- molybdenum deposition on the (110) face of molybdenum via thermal ALD half-cycles of Mo(N(CH3)2)4 and N2H4, doses: 10 Pa for 2 s then 100 Pa for 10 s, with 5 s purges: a mean-field microkinetic model on RPBE//rev-vdW-DF2 (worse than guessing on published processes) (remark: this model missed its lab check; the model has no sink for the precursor's carbon, so any that stays limits growth; saturation is unsure, as dense layers rebuild the surface; no growth of Mo, with solid Mo2C favoured; that may be false, as this functional puts deposition too far uphill) net GPC (Mo, 100 °C) 0.00 atoms/nm², net GPC (Mo, 200 °C) 0.00 atoms/nm²